Simulation summary

Compound	Symmetry	Case	Theory	Remark	Result	experiment
Cd₅HgS₃TeSe₂	Cm	-	LDA	doubtful: the gap is so narrow that the bands may be crossed or inverted	calculated bandgap energy 0.13 eV	-
(112̄0) SnGe₄S₂Se₃ surface	R3m	7.8 Å film	HISS	doubtful: the cells may differ in a second way, such as a distortion that only some of them made, so their differences needn't come from the stated change	calculated minimum direct band gap 1.539 eV	-
(110) Co₂CuAl₃ surface	P4/mmm	8.0 Å film	SOGGA	-	calculated bandgap energy 0.00 eV	-
Mo₃Cu₄Al₄	Cm	Ag_{Cu} center (site 4 of 4), 1 in 12	r2SCAN+rVV10	-	substitution energy 0.88 eV	-
(001) Cr₂Rh₃Pt₄ surface	C2/m	15.3 Å film	vdW-DF-cx	not the ground state	WF 4.64 eV	-
VW2Cr3	P4/mmm	(110) surface, 4.2 Å film	PBEsol	-	WF 4.75 eV	-
CdZn₂Te₃	Cc	-	M08-HX	-	calculated largest gap near E_F 4.604 eV; calculated ε(lowest unoccupied) − ε(highest occupied) 4.604 eV	-
(100) FePd₃ surface	I4/mmm	7.7 Å film	r²SCAN	-	density of states within about 0.2 eV of the Fermi energy 0.622 states/eV per atom; electron spin polarization in an energy window around E_F -48.27 %; maximum local spin moment 3.590 μ_B	-
Au8Ga2Sb	C2/m	-	HSE06	-	cell volume per atom 18.2 Å³ per atom	-
VHf₂Se₄S₂	C2/m	-	r2SCAN+rVV10	-	cell volume per atom 22.8 Å³ per atom	-
NiPtAl₄	P4/mmm	-	r2SCAN+rVV10	-	density of states within about 0.4 eV of the Fermi energy 0.402 states/eV per atom	-
KNaCu₂Te₂	P3̄m1	Sb_{Te} center, 1 in 8	r2SCAN+rVV10	doubtful	calculated largest gap near E_F 0.889 eV	-
BeZnHg₃Te₅	P1	-	SevenNet-l3i5 (machine-learned potential)	-	K_0 40 GPa	-
Ba₄IrO₆	R3̄c	Sb_{Ir} center, 1 in 4	PBEsol	-	net μ_spin per cell 2 μ_B; maximum local spin moment 0.438 μ_B	-
β-Al2TiO5	Cmcm	-	r²SCAN	-	ΔE_f -3.35 eV per atom	formation enthalpy = -2625.5 kJ/mol (298 K)
Al4GeSiO10	Amm2	neutral Al vacancy (site 1 of 2), 48-atom cell	r²SCAN	doubtful	net μ_spin per cell 3 μ_B	-
RbTaSBr4	C2	neutral Rb interstitial, 28-atom cell	r2SCAN+D3(BJ)	-	net μ_spin per cell 1 μ_B; maximum local spin moment 0.281 μ_B	-
Mo₂Pd₃	-	(001) slab, about 10 Å thick ({100} on the underlying cubic axes), with Ag for the outermost Pd	vdW-DF3-opt1	-	density of states within about 0.2 eV of the Fermi energy 1.006 states/eV per atom	-
BaTl₂W₂O₈	R3̄m	-	LDA	doubtful: it includes the strain energy of another functional's geometry	ΔE_f -2.35 eV per atom	-
B₃PAsSb	Cm	-	HSE06	-	calculated minimum direct band gap 1.703 eV	-
(110) InAlS₂ surface	C2/m	15.2 Å film	HSE06	-	calculated bandgap energy 0.72 eV	-
TaGaOCl4	C2	sheet, 2 layers	r2SCAN+rVV10	-	cleavage energy 0.24 J m⁻²	-
(100) FePt₂Ni₆ surface	C2/m	7.7 Å film	r2SCAN+rVV10	-	calculated bandgap energy 0.00 eV	-
ZrPt₂Se₄Te₂	Cm	2D sheet, 1 layer	HLE17	doubtful	ionisation energy 6.24 eV	-